DFT results

[Al(SO4)(H2O)5]⁺ cation in water, octahedral, singlet, ligand bound by 1 sulfuryl O; ligand, in any protonation state: sulfate; ωB97M-V/SMD//B3LYP-D4 with no outer waters; intrinsic atomic orbital charge on Al 1.52 e; intrinsic atomic orbital charge on the SO4 ligand -1.48 e; mean intrinsic atomic orbital charge per water ligand 0.19 e; intrinsic atomic orbital charge on the most positive H 0.459 e
gas-phase reaction GeH3Me → GeH2Me + H; PBE0-D3(BJ); bond dissociation enthalpy at 298 K 342.2 kJ/mol; reaction entropy at 298 K and 1 bar 127 J/(mol K)